DFT results

rhodium metal [Fm-3m, No. 225], substitutional-interstitial Ti-N pair (Ti on the Rh site), separated by 3.38 Å, 3 host atoms adjacent to both, 6 Rh around N, 108-site supercell by DFT (r2SCAN) → shortest nitrogen-rhodium distance 2.00 angstrom